- rhombohedral intermetallic CuAu6 [R-3m]: r²SCAN unscreened plasma energy of free electrons 8.68 eV, least unscreened plasma energy over polarisations 8.60 eV, plasmonic quality −ε1/ε2 at 633 nm 2.4, sunlight absorbed by an opaque piece 18 %, daylight through a 10 nm film 48 %, width of hyperbolic range 0.00 eV
- hexagonal intermetallic ErAgSn [P63mc]: r²SCAN unscreened plasma energy of free electrons 2.02 eV, least unscreened plasma energy over polarisations 1.40 eV, lowest plasmon 13.19 eV, sunlight absorbed by an opaque piece 50 %, daylight through a 10 nm film 17 %, width of hyperbolic range 0.01 eV
- La2AuSn8 [P4/mmm]: r²SCAN unscreened plasma energy of free electrons 4.94 eV, least unscreened plasma energy over polarisations 4.44 eV, lowest plasmon 13.24 eV, plasmonic quality −ε1/ε2 at 633 nm 0.96, sunlight absorbed by an opaque piece 25 %, daylight through a 10 nm film 20 %
- monoclinic barium nitride (BaN) [C2/m]: r2SCAN+rVV10 unscreened plasma energy of free electrons 2.59 eV, least unscreened plasma energy over polarisations 1.09 eV, lowest plasmon 12.08 eV, sunlight absorbed by an opaque piece 63 %, daylight through a 10 nm film 71 %, width of hyperbolic range 0.76 eV